Calculated properties

a neutral Ca atom interacting with a neutral Mn atom in vacuum (lowest state found, referenced to the free atoms) was studied in scalar-relativistic PBE0 (remark: not checked against measurements), where its potential energy of interaction with the atoms 1.8 Å apart equals 2.978 eV, its potential energy of interaction with the atoms 2 Å apart equals 2.024 eV, its potential energy of interaction with the atoms 2.2 Å apart equals 1.511 eV, its potential energy of interaction with the atoms 2.4 Å apart equals 0.867 eV, its potential energy of interaction with the atoms 2.6 Å apart equals 0.466 eV and its potential energy of interaction with the atoms 2.8 Å apart equals 0.291 eV.
Within scalar-relativistic MP2, an isolated pair of neutral Sb and Pb atoms (lowest electronic state found, relative to the separate atoms) (remark: not checked against measurements; lacks spin-orbit coupling, which matters here) is found to have a potential energy of interaction with the atoms 1.2 Å apart of 150.1 eV, a potential energy of interaction with the atoms 1.3 Å apart of 96.99 eV, a potential energy of interaction with the atoms 1.4 Å apart of 63.03 eV, a potential energy of interaction with the atoms 1.5 Å apart of 40.97 eV, a potential energy of interaction with the atoms 1.6 Å apart of 26.42 eV and a potential energy of interaction with the atoms 1.8 Å apart of 10.13 eV.
Within scalar-relativistic LDA, a neutral F atom interacting with a neutral Ba atom in vacuum (lowest state found, referenced to the free atoms) (remark: not checked against measurements) is found to have a potential energy of interaction with the atoms 1.8 Å apart of -5.832 eV.
Within scalar-relativistic PBE0, an isolated pair of neutral Cl and Sc atoms (lowest electronic state found, relative to the separate atoms) (remark: not checked against measurements) is found to have a potential energy of interaction with the atoms 0.15 Å apart of 12209.7 eV, a potential energy of interaction with the atoms 0.2 Å apart of 7013.2 eV, a potential energy of interaction with the atoms 0.25 Å apart of 4499.4 eV, a potential energy of interaction with the atoms 0.3 Å apart of 3024.8 eV, a potential energy of interaction with the atoms 0.35 Å apart of 2069.0 eV and a potential energy of interaction with the atoms 0.4 Å apart of 1465.4 eV.
Within scalar-relativistic LDA, a neutral V atom interacting with a neutral In atom in vacuum (lowest state found, referenced to the free atoms) (remark: not checked against measurements) is found to have a potential energy of interaction with the atoms 2 Å apart of 0.335 eV, a potential energy of interaction with the atoms 2.2 Å apart of -1.348 eV and a potential energy of interaction with the atoms 2.4 Å apart of -2.008 eV.
Within scalar-relativistic r²SCAN, a neutral H atom interacting with a neutral Te atom in vacuum (lowest state found, referenced to the free atoms) (remark: not checked against measurements) is found to have a potential energy of interaction with the atoms 1.2 Å apart of 0.826 eV, a potential energy of interaction with the atoms 1.3 Å apart of -1.029 eV and a potential energy of interaction with the atoms 1.4 Å apart of -2.117 eV.
a neutral S atom interacting with a neutral Lu atom in vacuum (lowest state found, referenced to the free atoms) was studied in scalar-relativistic LDA (remark: not checked against measurements), where its potential energy of interaction with the atoms 0.6 Å apart equals 851.2 eV, its potential energy of interaction with the atoms 0.7 Å apart equals 496.6 eV, its potential energy of interaction with the atoms 0.8 Å apart equals 305.2 eV, its potential energy of interaction with the atoms 0.9 Å apart equals 189.8 eV, its potential energy of interaction with the atoms 1 Å apart equals 118.0 eV and its potential energy of interaction with the atoms 1.1 Å apart equals 73.90 eV.
a neutral Br atom interacting with a neutral Rb atom in vacuum (lowest state found, referenced to the free atoms) was studied in scalar-relativistic r²SCAN (remark: not checked against measurements), where its potential energy of interaction with the atoms 0.7 Å apart equals 650.7 eV, its potential energy of interaction with the atoms 0.8 Å apart equals 401.8 eV, its potential energy of interaction with the atoms 0.9 Å apart equals 262.6 eV, its potential energy of interaction with the atoms 1 Å apart equals 177.0 eV, its potential energy of interaction with the atoms 1.1 Å apart equals 120.5 eV and its potential energy of interaction with the atoms 1.2 Å apart equals 82.65 eV.